Ge(111):Cl with one Cl per top Ge, 1.25 nm² supercell
functional: HSE06//r²SCAN+rVV10
HOMO level of the slab's upper half relative to vacuum: -6.38 eV
E_CBM − E_vac for the slab's top half: -5.29 eV

clean GaAs(110) surface after uptake of 4.4 F atoms/nm², 1.35 nm² supercell
functional: r²SCAN+rVV10
remark: a rebuilt layer, which a real surface needn't reach; this method missed its lab check on level shifts
HOMO level of the slab's upper half relative to vacuum: -6.12 eV
E_CBM − E_vac for the slab's top half: -4.70 eV

initially bare rutile SnO2(110), after adsorbing 2.3 HF per nm², 1.29 nm² cell
functional: r²SCAN+rVV10
remark: sensitive to the slab's thickness
HOMO level of the slab's upper half relative to vacuum: -8.15 eV
E_CBM − E_vac for the slab's top half: -5.85 eV

Si(111) with each top Si singly capped by OH, 2.6 OH per nm² of which are replaced by Cl, 1.15 nm² supercell
functional: HSE06//r²SCAN+rVV10
remark: r2SCAN+rVV10 missed its lab check on level shifts
HOMO level of the slab's upper half relative to vacuum: -5.41 eV
E_CBM − E_vac for the slab's top half: -3.84 eV

initially bare 4H-SiC(11-20), after adsorbing 29.8 F per nm², 1.07 nm² cell
functional: r²SCAN+rVV10
remark: a rebuilt layer, which a real surface needn't reach; this method missed its lab check on level shifts
HOMO level of the slab's upper half relative to vacuum: -6.35 eV
E_CBM − E_vac for the slab's top half: -5.10 eV